crystal & space group & case & functional & remark & electron band mass [m0] & lab value \\
\hline
HgMg2SeTe2 & C222 & - & r²SCAN & - & 0.11 & - \\
SrCaTi$_2$O$_6$ & I$\bar{4}$2m & - & r²SCAN & doubtful & 0.84 & - \\
La3Ga5SnO14 & P321 & -2% biaxial strain in the (0001) plane & r²SCAN & - & 0.42 & - \\
C8H12P4 & P-1 & - & rVV10 & - & 1.68 & - \\
KNiO6I & P312 & +2.4% uniaxial strain along [0001] & r²SCAN & doubtful: two programs disagree under PBEsol & 4.18 & - \\
Cd$_4$Zn$_2$S$_3$Te$_3$ & P3m1 & - & AM05 & doubtful: the gap is so narrow that the bands may be inverted & 0.09 & - \\
ScY$_2$GaN$_4$ & Cmmm & - & HLE16 & - & 0.38 & - \\
Ca$_4$Ti$_3$O$_{10}$ & I4/mmm & - & AM05 & - & 0.57 & - \\
C6H6Br2N2O & P-1 & - & N12 & doubtful & 5.89 & - \\
AsO$_2$ & C2/m & - & r2SCAN+D3(BJ) & - & 0.80 & - \\
C$_{16}$H$_{12}$Se$_2$ & P2$_1$/c & - & HSE06+D3 & doubtful: the result may have an error that comes from the set-up or the analysis & 6.73 & - \\
CsYHgSe$_3$ & Cmcm & -0.75% uniaxial strain along [010] & vdW-DF-C09 & - & 0.22 & - \\
CsRbCa2P2 & P4mm & - & GGA-PBEsol & - & 0.27 & - \\
ZrO$_2$ & Pca2$_1$ & - & GGA-PBEsol & doubtful & 1.91 & - \\
C$_5$FeO$_5$ & C2/c & at 6 GPa & SOGGA & - & 4.00 & - \\
C8H8BrNSe2 & P21 & at 2 GPa & rVV10 & - & 1.83 & - \\
cubic BaTiO3 & Pm-3m & at 12 GPa & optB88-vdW & - & 0.55 & BaTiO3 (P4mm): electron mass = 6.5 m_e (n-type) \\
RuAgF$_6$ & R$\bar{3}$ & - & HLE17 & doubtful & 5.23 & - \\
GeH$_3$Cl & Cmc2$_1$ & at 1 GPa & rev-vdW-DF2 & - & 0.50 & - \\
RbBrCl2 & R-3m & - & LDA & - & 0.90 & - \\
MgZn$_3$Hg$_2$S$_2$Se$_4$ & Cm & - & TM & - & 0.10 & - \\
PNO$_2$F$_6$ & C2/m & - & LDA & doubtful & 8.55 & - \\
Cs$_4$AuI$_2$Cl & P$\bar{1}$ & on the lattice of Rb4AuI2Cl & r²SCAN & doubtful & 0.77 & - \\
C$_{20}$H$_{14}$S$_2$ & P2$_1$/c & at 4 GPa & TASK & - & 1.67 & - \\